First-principles data

Crystal  System  Theory  Remark  Arrhenius activation energy of molecular desorption (250 °C) [eV]  Log10 of the rate constant of molecular desorption in s⁻¹ (150 °C)  Log10 of the rate constant of molecular desorption in s⁻¹ (250 °C)  Log10 of the rate constant of molecular desorption in s⁻¹ (350 °C)  Log10 of the rate constant of molecular desorption in s⁻¹ (450 °C)
amorphous SiO2 surface with an OH density of 4.1 nm⁻²  aniline adsorbed, A = 1.45 nm² per cell  transition-state theory on HSE06-D3(BJ)//r2SCAN+rVV10  not checked against measurements; one patch of a glass that a learned potential made; the slab has a lower form  1.06  4.7  7.2  8.8  9.9